Relaxed structures from a DFT study of Hf at the Σ19 (116)[1-10] symmetric tilt grain boundary in bcc Mo

They can include metastable forms and reference structures, such as a clean host or a free molecule. Learned potentials proposed many of the starting structures, and made any amorphous part.

A slab (Mo107), relaxed in r2SCAN with the first 14 atoms held:
107
Lattice="4.4559 6.867 0 -4.4559 6.867 0 0 0 39.98" pbc="T T F"
Mo -1.113 6.954 18.646
Mo 3.343 6.954 18.646
Mo 1.115 4.88 19.193
Mo 1.115 11.747 19.193
Mo -1.113 2.616 19.312
Mo -1.113 9.483 19.312
Mo 1.115 2.745 20.704
Mo -1.113 4.949 20.741
Mo 1.115 9.612 20.704
Mo -1.113 11.816 20.741
Mo -3.341 7.062 21.288
Mo 1.115 7.062 21.288
Mo -1.113 2.389 22.086
Mo -1.113 9.256 22.086
Mo -1.113 4.175 6.502
Mo -1.113 11.042 6.502
Mo 1.115 1.93 7
Mo 1.115 8.797 7
Mo -1.113 6.521 7.425
Mo 3.343 6.521 7.425
Mo 1.115 4.43 7.797
Mo 1.115 11.297 7.797
Mo -1.113 2.312 8.277
Mo -1.113 9.179 8.277
Mo -3.341 6.999 8.817
Mo 1.115 6.999 8.817
Mo -1.113 4.839 9.398
Mo -1.113 11.706 9.398
Mo 1.115 2.672 9.898
Mo 1.115 9.539 9.898
Mo -1.113 7.359 10.407
Mo 3.343 7.359 10.407
Mo -3.341 5.187 10.885
Mo 1.115 5.187 10.885
Mo -1.113 3.009 11.397
Mo -1.113 9.876 11.396
Mo -3.341 7.708 11.908
Mo 1.115 7.708 11.908
Mo -1.113 5.547 12.441
Mo 3.343 5.547 12.441
Mo 1.115 3.385 12.954
Mo 1.115 10.252 12.954
Mo -1.113 8.074 13.437
Mo 3.343 8.074 13.437
Mo -3.341 5.916 13.975
Mo 1.115 5.916 13.975
Mo -1.113 3.743 14.47
Mo -1.113 10.61 14.47
Mo -3.341 8.43 14.959
Mo 1.115 8.43 14.959
Mo -1.113 6.265 15.512
Mo 3.343 6.265 15.511
Mo 1.115 4.111 16.023
Mo 1.115 10.978 16.023
Mo -1.113 1.9 16.448
Mo -1.113 8.766 16.449
Mo -3.341 6.628 17.088
Mo 1.115 6.628 17.088
Mo -1.113 4.501 17.548
Mo -1.113 11.368 17.549
Mo 1.114 2.259 17.933
Mo 1.115 9.126 17.933
Mo 1.115 4.638 22.429
Mo 1.115 11.505 22.429
Mo -1.113 6.747 22.879
Mo 3.343 6.747 22.876
Mo 1.115 2.019 23.543
Mo 1.115 8.886 23.543
Mo -1.113 4.234 23.963
Mo -1.113 11.101 23.961
Mo -3.342 6.386 24.459
Mo 1.116 6.386 24.459
Mo -1.113 8.546 25.033
Mo 3.343 8.546 25.037
Mo 1.114 3.864 25.505
Mo 1.116 10.731 25.505
Mo -1.113 6.035 26.008
Mo 3.343 6.037 26.003
Mo -3.339 8.194 26.541
Mo 1.114 8.194 26.541
Mo -1.113 3.5 27.036
Mo -1.113 10.367 27.04
Mo -3.338 5.671 27.537
Mo 1.112 5.671 27.537
Mo -1.113 7.821 28.071
Mo 3.343 7.823 28.079
Mo 1.123 3.127 28.568
Mo 1.107 9.994 28.568
Mo -1.113 5.307 29.097
Mo 3.343 5.297 29.085
Mo -3.341 7.479 29.569
Mo 1.115 7.479 29.569
Mo -1.113 2.791 30.106
Mo -1.113 9.629 30.131
Mo 1.115 4.956 30.575
Mo 1.116 11.823 30.575
Mo -1.113 7.087 31.162
Mo 3.343 7.09 31.157
Mo 1.105 2.431 31.672
Mo 1.125 9.297 31.672
Mo -1.113 11.419 32.129
Mo -1.113 4.541 32.189
Mo -3.365 6.632 32.529
Mo 1.14 6.632 32.529
Mo -1.113 2.061 32.977
Mo 1.152 4.235 33.428
Mo 1.078 11.102 33.428

A slab (HfMo107), relaxed in r2SCAN with the first 14 atoms held:
108
Lattice="4.4559 6.867 0 -4.4559 6.867 0 0 0 39.98" pbc="T T F"
Mo -1.113 6.954 18.646
Mo 3.343 6.954 18.646
Mo 1.115 4.88 19.193
Mo 1.115 11.747 19.193
Mo -1.113 2.616 19.312
Mo -1.113 9.483 19.312
Mo 1.115 2.745 20.704
Mo -1.113 4.949 20.741
Mo 1.115 9.612 20.704
Mo -1.113 11.816 20.741
Mo -3.341 7.062 21.288
Mo 1.115 7.062 21.288
Mo -1.113 2.389 22.086
Mo -1.113 9.256 22.086
Mo -1.113 4.172 6.501
Mo -1.113 11.039 6.501
Mo 1.115 1.926 7
Mo 1.115 8.793 7
Mo -1.113 6.517 7.424
Mo 3.343 6.517 7.424
Mo 1.115 4.427 7.796
Mo 1.115 11.294 7.796
Mo -1.113 2.308 8.276
Mo -1.113 9.175 8.276
Mo -3.341 6.996 8.816
Mo 1.115 6.996 8.816
Mo -1.113 4.836 9.397
Mo -1.113 11.703 9.397
Mo 1.115 2.669 9.897
Mo 1.115 9.536 9.897
Mo -1.113 7.356 10.406
Mo 3.343 7.356 10.406
Mo -3.341 5.184 10.884
Mo 1.115 5.184 10.884
Mo -1.113 3.006 11.396
Mo -1.113 9.873 11.396
Mo -3.341 7.705 11.908
Mo 1.115 7.705 11.908
Mo -1.113 5.544 12.44
Mo 3.343 5.544 12.44
Mo 1.115 3.383 12.954
Mo 1.115 10.25 12.954
Mo -1.113 8.071 13.436
Mo 3.343 8.072 13.436
Mo -3.341 5.914 13.975
Mo 1.115 5.914 13.975
Mo -1.113 3.74 14.47
Mo -1.113 10.607 14.47
Mo -3.341 8.428 14.959
Mo 1.115 8.428 14.959
Mo -1.113 6.263 15.511
Mo 3.343 6.263 15.511
Mo 1.115 4.109 16.024
Mo 1.115 10.976 16.024
Mo -1.113 1.898 16.448
Mo -1.113 8.765 16.448
Mo -3.341 6.626 17.087
Mo 1.115 6.626 17.087
Mo -1.113 4.5 17.548
Mo -1.113 11.367 17.548
Mo 1.115 2.258 17.933
Mo 1.115 9.125 17.933
Mo 1.114 4.638 22.429
Mo 1.116 11.505 22.429
Mo -1.113 6.749 22.877
Mo 3.343 6.748 22.874
Mo 1.114 2.021 23.544
Mo 1.116 8.888 23.544
Mo -1.113 4.236 23.958
Mo -1.113 11.102 23.966
Mo -3.341 6.387 24.462
Mo 1.115 6.387 24.462
Mo -1.113 8.549 25.031
Mo 3.343 8.546 25.036
Mo 1.117 3.865 25.506
Mo 1.112 10.732 25.506
Mo -1.113 6.035 26.008
Mo 3.343 6.035 26.001
Mo -3.339 8.191 26.542
Mo 1.113 8.191 26.542
Mo -1.113 3.504 27.029
Mo -1.113 10.365 27.043
Mo -3.341 5.667 27.543
Mo 1.115 5.667 27.543
Mo -1.113 7.828 28.065
Mo 3.343 7.825 28.082
Mo 1.12 3.133 28.574
Mo 1.11 10 28.574
Mo -1.113 5.314 29.099
Mo 3.343 5.304 29.082
Mo -3.349 7.478 29.572
Mo 1.123 7.478 29.572
Mo -1.113 2.802 30.091
Mo -1.113 9.631 30.142
Mo 1.116 4.95 30.586
Mo 1.114 11.817 30.586
Mo -1.113 7.095 31.147
Mo 3.343 7.096 31.169
Mo 1.085 2.424 31.671
Mo 1.145 9.291 31.671
Mo -1.113 4.558 32.197
Mo -1.113 11.444 32.16
Mo -3.346 6.663 32.548
Mo 1.12 6.663 32.548
Mo -1.113 2.118 32.992
Hf -1.113 8.839 33.319
Mo 1.154 4.255 33.468
Mo 1.075 11.121 33.468

A slab (HfMo108), relaxed in r2SCAN with the first 14 atoms held:
109
Lattice="4.4559 6.867 0 -4.4559 6.867 0 0 0 39.98" pbc="T T F"
Mo -1.113 6.954 18.646
Mo 3.343 6.954 18.646
Mo 1.115 4.88 19.193
Mo 1.115 11.747 19.193
Mo -1.113 2.616 19.312
Mo -1.113 9.483 19.312
Mo 1.115 2.745 20.704
Mo -1.113 4.949 20.741
Mo 1.115 9.612 20.704
Mo -1.113 11.816 20.741
Mo -3.341 7.062 21.288
Mo 1.115 7.062 21.288
Mo -1.113 2.389 22.086
Mo -1.113 9.256 22.086
Mo -3.584 6.337 5.939
Mo -1.004 3.876 6.462
Mo -1.224 10.962 6.494
Mo 1.077 1.779 6.894
Mo 1.108 8.938 7.003
Hf -1.037 6.63 7.067
Mo 3.344 6.568 7.321
Mo 1.088 4.446 7.813
Mo 1.149 11.37 7.777
Mo -1.117 2.307 8.322
Mo -1.094 9.213 8.309
Mo -3.34 7.006 8.864
Mo 1.144 7.025 8.859
Mo -1.108 4.831 9.385
Mo -1.108 11.701 9.384
Mo 1.122 2.658 9.884
Mo 1.109 9.549 9.932
Mo -1.096 7.343 10.35
Mo 3.339 7.356 10.397
Mo -3.335 5.186 10.889
Mo 1.122 5.189 10.89
Mo -1.106 3.025 11.394
Mo -1.109 9.882 11.404
Mo -3.335 7.717 11.93
Mo 1.117 7.727 11.924
Mo -1.108 5.559 12.437
Mo 3.344 5.556 12.431
Mo 1.117 3.389 12.945
Mo 1.117 10.267 12.961
Mo -1.109 8.075 13.424
Mo 3.345 8.075 13.437
Mo -3.336 5.921 13.979
Mo 1.116 5.917 13.981
Mo -1.11 3.746 14.466
Mo -1.111 10.612 14.471
Mo -3.337 8.437 14.969
Mo 1.117 8.434 14.969
Mo -1.112 6.27 15.511
Mo 3.345 6.269 15.508
Mo 1.116 4.116 16.022
Mo 1.116 10.982 16.029
Mo -1.111 1.903 16.448
Mo -1.113 8.769 16.445
Mo -3.341 6.629 17.089
Mo 1.116 6.629 17.091
Mo -1.112 4.503 17.547
Mo -1.112 11.37 17.549
Mo 1.115 2.26 17.937
Mo 1.116 9.126 17.938
Mo 1.116 4.636 22.433
Mo 1.115 11.503 22.433
Mo -1.112 6.748 22.876
Mo 3.344 6.748 22.876
Mo 1.116 2.021 23.545
Mo 1.116 8.888 23.545
Mo -1.112 4.237 23.961
Mo -1.112 11.104 23.961
Mo -3.339 6.386 24.461
Mo 1.117 6.386 24.461
Mo -1.111 8.545 25.034
Mo 3.345 8.545 25.034
Mo 1.117 3.863 25.513
Mo 1.117 10.73 25.513
Mo -1.111 6.034 26.004
Mo 3.345 6.034 26.004
Mo -3.339 8.192 26.546
Mo 1.117 8.192 26.546
Mo -1.111 3.504 27.029
Mo -1.11 10.371 27.029
Mo -3.338 5.665 27.54
Mo 1.118 5.665 27.54
Mo -1.11 7.825 28.077
Mo 3.346 7.825 28.077
Mo 1.118 3.126 28.586
Mo 1.118 9.993 28.586
Mo -1.11 5.304 29.097
Mo 3.346 5.304 29.097
Mo -3.338 7.475 29.575
Mo 1.118 7.475 29.575
Mo -1.11 2.787 30.085
Mo -1.11 9.654 30.085
Mo 1.118 4.955 30.585
Mo 1.118 11.822 30.585
Mo -1.109 7.113 31.167
Mo 3.346 7.113 31.167
Mo 1.119 2.426 31.706
Mo 1.119 9.293 31.706
Mo -1.109 4.545 32.186
Mo -1.109 11.412 32.186
Mo -3.337 6.633 32.558
Mo 1.119 6.633 32.558
Mo -1.109 2.048 32.984
Mo -1.109 8.915 32.984
Mo 1.119 4.287 33.481
Mo 1.119 11.154 33.481

A slab (HfMo107), relaxed in r2SCAN with the first 14 atoms held:
108
Lattice="4.4559 6.867 0 -4.4559 6.867 0 0 0 39.98" pbc="T T F"
Mo -1.113 6.954 18.646
Mo 3.343 6.954 18.646
Mo 1.115 4.88 19.193
Mo 1.115 11.747 19.193
Mo -1.113 2.616 19.312
Mo -1.113 9.483 19.312
Mo 1.115 2.745 20.704
Mo -1.113 4.949 20.741
Mo 1.115 9.612 20.704
Mo -1.113 11.816 20.741
Mo -3.341 7.062 21.288
Mo 1.115 7.062 21.288
Mo -1.113 2.389 22.086
Mo -1.113 9.256 22.086
Mo -1.113 4.164 6.501
Mo -1.113 11.031 6.501
Mo 1.115 1.921 7
Mo 1.115 8.787 7
Mo -1.113 6.51 7.424
Mo 3.343 6.51 7.424
Mo 1.115 4.42 7.796
Mo 1.115 11.287 7.796
Mo -1.113 2.302 8.276
Mo -1.113 9.169 8.276
Mo -3.341 6.99 8.816
Mo 1.115 6.99 8.816
Mo -1.113 4.83 9.398
Mo -1.113 11.697 9.397
Mo 1.115 2.663 9.898
Mo 1.115 9.53 9.898
Mo -1.113 7.351 10.407
Mo 3.343 7.351 10.407
Mo -3.341 5.179 10.885
Mo 1.115 5.179 10.885
Mo -1.113 3.001 11.396
Mo -1.113 9.868 11.396
Mo -3.341 7.7 11.908
Mo 1.115 7.7 11.908
Mo -1.113 5.539 12.44
Mo 3.343 5.539 12.44
Mo 1.115 3.378 12.954
Mo 1.115 10.245 12.954
Mo -1.113 8.067 13.437
Mo 3.343 8.067 13.437
Mo -3.341 5.91 13.975
Mo 1.115 5.91 13.975
Mo -1.113 3.737 14.47
Mo -1.113 10.604 14.47
Mo -3.341 8.425 14.959
Mo 1.115 8.425 14.959
Mo -1.113 6.26 15.511
Mo 3.343 6.26 15.511
Mo 1.115 4.107 16.024
Mo 1.115 10.973 16.024
Mo -1.113 1.896 16.449
Mo -1.113 8.762 16.449
Mo -3.341 6.624 17.087
Mo 1.115 6.624 17.088
Mo -1.113 4.498 17.548
Mo -1.113 11.365 17.548
Mo 1.115 2.256 17.933
Mo 1.115 9.123 17.934
Mo 1.115 4.637 22.431
Mo 1.115 11.503 22.432
Mo -1.114 6.749 22.868
Mo 3.344 6.749 22.868
Mo 1.115 2.024 23.545
Mo 1.115 8.889 23.542
Mo -1.113 4.238 23.959
Mo -1.112 11.105 23.959
Mo -3.341 6.388 24.461
Mo 1.115 6.387 24.464
Mo -1.113 8.55 25.035
Mo 3.343 8.55 25.035
Mo 1.115 3.865 25.508
Mo 1.115 10.732 25.511
Mo -1.112 6.039 25.995
Mo 3.342 6.039 25.995
Mo -3.341 8.194 26.544
Mo 1.115 8.196 26.534
Mo -1.11 3.503 27.027
Mo -1.115 10.37 27.027
Mo -3.341 5.665 27.551
Mo 1.115 5.673 27.56
Mo -1.115 7.824 28.075
Mo 3.346 7.824 28.075
Mo 1.115 3.134 28.577
Mo 1.115 9.989 28.586
Mo -1.114 5.312 29.079
Mo 3.345 5.312 29.079
Mo -3.341 7.482 29.578
Mo 1.115 7.473 29.553
Mo -1.114 2.776 30.085
Mo -1.111 9.643 30.085
Mo 1.115 11.822 30.613
Mo 1.115 4.953 30.654
Mo -1.118 7.097 31.158
Mo 3.349 7.097 31.158
Mo 1.115 2.392 31.655
Mo 1.115 9.246 31.669
Mo -1.122 4.57 32.142
Mo -1.103 11.437 32.142
Mo -3.34 6.646 32.543
Mo 1.115 6.698 32.524
Mo -1.074 2.274 33.042
Mo -1.152 9.141 33.041
Mo 1.115 10.945 33.464
Hf 1.115 4.164 33.765
